According to rVV10, a 2D sheet of N<sub>2</sub>S<sub>3</sub>Cl<sub>2</sub> (space group P2<sub>1</sub>, #4) (layer count 3) has a calculated band gap E<sub>g</sub> of 0.59 eV.
According to PBEsol+DMFT, Fe<sub>2</sub>MnSi (space group Fm-3m, #225) has a largest lasting magnetic moment of any d shell in the paramagnetic regime of 2.699 Bohr magnetons and a max. instantaneous d moment of 3.037 Bohr magnetons.
According to HSE, the (010) surface of Sc2BiSbO8 (space group Cmmm) (10.4 Å film) has a calculated direct band gap of 2.244 eV.
At the HSE level, a Sr<sub>i</sub><sup>0</sup> center in SrBaSiO<sub>4</sub> (space group P2<sub>1</sub>/m, #11) (periodic cell with 56 atoms) shows a calculated maximum bandgap in the neighbourhood of the Fermi energy of 5.658 eV and a calculated energy gap between occupied and unoccupied states of 0.393 eV.